With LDA, we obtain for luzonite-type In0.25Ga0.75N a lowest zone-centre optic mode frequency (negative when imaginary) of 151.7 1/cm.